Compound; Case; Functional; Remark; Result
gaseous (CH3)2NCHC(CH3)2OH; -; ωB97M-V//ωB97X-D3(BJ); not checked against measurements; adiabatic ionisation potential (AIP) 5.15 eV
gaseous CI; name: iodomethylidyne radical; CCSD(T)//ωB97X-D3(BJ); -; adiabatic ionisation potential (AIP) 8.38 eV
gaseous CH2; name: methylene; PBE0-D3(BJ)//ωB97X-D3(BJ); -; adiabatic ionisation potential (AIP) 10.48 eV
gaseous MoO2Cl(NEtMe); name: chloro(ethylmethylamido)dioxomolybdenum; ωB97M-V//ωB97X-D3(BJ); "not checked against measurements; the ion is at best metastable"; adiabatic ionisation potential (AIP) 8.91 eV
gaseous GeCl3(NH3); name: amminetrichlorogermanium; ωB97M-V//ωB97X-D3(BJ); not checked against measurements; adiabatic ionisation potential (AIP) 6.47 eV
gaseous InH(NH2); name: amidohydridoindium; PBE0-D3(BJ)//ωB97X-D3(BJ); "not checked against measurements; a structure keeps a stray imaginary mode"; "adiabatic ionisation potential (AIP) 6.63 eV; adiabatic electron affinity 1.45 eV; VDE (anion) 1.72 eV"
gaseous C6H5I; name: iodobenzene; r2SCAN-D4//ωB97X-D3(BJ); -; adiabatic ionisation potential (AIP) 8.43 eV
gaseous AsF2Cl; name: chlorodifluoroarsine; r2SCAN-D4//ωB97X-D3(BJ); not checked against measurements; "adiabatic ionisation potential (AIP) 11.28 eV; adiabatic electron affinity 1.29 eV; VDE (anion) 3.35 eV"
gaseous CH3OO; name: methylperoxyl radical; r2SCAN-D4//ωB97X-D3(BJ); the ion is at best metastable; adiabatic ionisation potential (AIP) 10.01 eV
gaseous Cu(NH2)2; name: diamidocopper; r2SCAN-D4//ωB97X-D3(BJ); not checked against measurements; AIE (cation rearranges) 8.58 eV
gaseous CFBr2; name: dibromofluoromethyl radical; ωB97M-V//ωB97X-D3(BJ); -; adiabatic ionisation potential (AIP) 7.93 eV
gaseous GaCl2(OiPr); name: dichloro(isopropoxo)gallium; B2GP-PLYP-D3(BJ)//ωB97X-D3(BJ); "not checked against measurements; the ion is at best metastable"; adiabatic ionisation potential (AIP) 9.76 eV
gaseous [InF3]2; name: indium trifluoride dimer; ωB97M-V//ωB97X-D3(BJ); not checked against measurements; "AIE (cation rearranges) 12.00 eV; electron affinity at the fixed neutral geometry 1.72 eV; electron affinity (adiabatic, anion rearranged) 3.04 eV; anion VDE (rearranged anion structure) 4.86 eV"
gaseous Ge(O)H2; name: dihydridooxogermanium; r2SCAN-D4//ωB97X-D3(BJ); "not checked against measurements; the ion is at best metastable"; adiabatic ionisation potential (AIP) 9.75 eV
gaseous InCl3(AsH3); name: (arsine)trichloroindium; PBE0-D3(BJ)//ωB97X-D3(BJ); "not checked against measurements; DFT may falsely share the charge between the ion's pieces"; adiabatic ionization potential (cation consists of loosely bound fragments) 9.43 eV
gaseous CH3CH2OCH2; -; ωB97M-V//ωB97X-D3(BJ); not checked against measurements; adiabatic ionisation potential (AIP) 6.74 eV
gaseous BClI; name: chloroiodoboron; ωB97M-V//ωB97X-D3(BJ); -; adiabatic ionisation potential (AIP) 6.93 eV
gaseous [GaF3]2; name: gallium trifluoride dimer; ωB97M-V//ωB97X-D3(BJ); not checked against measurements; "adiabatic ionisation potential (AIP) 13.15 eV; electron affinity at the fixed neutral geometry 0.90 eV; electron affinity (adiabatic, anion rearranged) 2.35 eV; anion VDE (rearranged anion structure) 5.18 eV"
gaseous FeOBr; name: bromooxoiron; r2SCAN-D4//ωB97X-D3(BJ); "not checked against measurements; the double hybrid and the other functionals disagree"; adiabatic ionisation potential (AIP) 9.67 eV
gaseous CuF; name: copper monofluoride; B2GP-PLYP-D3(BJ)//ωB97X-D3(BJ); "not checked against measurements; the double hybrid and the other functionals disagree"; adiabatic ionisation potential (AIP) 10.96 eV
gaseous VOF; name: fluorooxovanadium; B2GP-PLYP-D3(BJ)//ωB97X-D3(BJ); not checked against measurements; "adiabatic ionisation potential (AIP) 8.57 eV; electron affinity at the fixed neutral geometry 1.37 eV; adiabatic electron affinity 1.49 eV; VDE (anion) 1.55 eV"
gaseous SiH3Cl; name: chlorosilane; r2SCAN-D4//ωB97X-D3(BJ); -; adiabatic ionisation potential (AIP) 10.98 eV
gaseous CCl4; name: carbon tetrachloride; ωB97M-V//ωB97X-D3(BJ); not checked against measurements; "adiabatic ionization potential (cation consists of loosely bound fragments) 10.73 eV; EA (adiabatic, highly elongated anion geometry) 1.04 eV; vertical detachment energy (VDE) of the highly stretched anion 2.96 eV"
gaseous ZrF2Cl2; name: dichlorodifluorozirconium; r2SCAN-D4//ωB97X-D3(BJ); not checked against measurements; "adiabatic ionisation potential (AIP) 11.20 eV; electron affinity at the fixed neutral geometry 0.26 eV; adiabatic electron affinity 1.12 eV; VDE (anion) 2.05 eV"
gaseous BCl(dmae); name: chloro(2-dimethylaminoethoxo)boron; ωB97M-V//ωB97X-D3(BJ); not checked against measurements; adiabatic ionisation potential (AIP) 4.16 eV
gaseous TiCl3(StBu); name: (tert-butanethiolato)trichlorotitanium; r2SCAN-D4//ωB97X-D3(BJ); "not checked against measurements; the ion is at best metastable"; adiabatic ionisation potential (AIP) 8.82 eV
gaseous SbOBr2; name: dibromooxoantimony; r2SCAN-D4//ωB97X-D3(BJ); not checked against measurements; "AIE (cation rearranges) 8.87 eV; electron affinity at the fixed neutral geometry 3.57 eV; adiabatic electron affinity 4.03 eV; VDE (anion) 4.17 eV"
gaseous SiF3; name: silicon trifluoride; B2GP-PLYP-D3(BJ)//ωB97X-D3(BJ); -; "adiabatic ionisation potential (AIP) 9.11 eV; adiabatic electron affinity 2.31 eV"
gaseous ZrClBr3; name: tribromochlorozirconium; ωB97M-V//ωB97X-D3(BJ); not checked against measurements; "adiabatic ionisation potential (AIP) 10.41 eV; electron affinity at the fixed neutral geometry 1.39 eV; adiabatic electron affinity 1.88 eV; VDE (anion) 2.34 eV"
gaseous SiFCl; name: chlorofluorosilylene; r2SCAN-D4//ωB97X-D3(BJ); -; adiabatic ionisation potential (AIP) 9.81 eV
gaseous GeHF; name: fluorogermylene; ωB97M-V//ωB97X-D3(BJ); not checked against measurements; "adiabatic ionisation potential (AIP) 9.74 eV; electron affinity at the fixed neutral geometry 0.77 eV; adiabatic electron affinity 0.89 eV; VDE (anion) 0.96 eV"
gaseous GaF2Cl; name: chlorodifluorogallium; B2GP-PLYP-D3(BJ)//ωB97X-D3(BJ); not checked against measurements; "adiabatic ionisation potential (AIP) 12.16 eV; electron affinity at the fixed neutral geometry 0.55 eV; adiabatic electron affinity 1.83 eV; VDE (anion) 3.19 eV"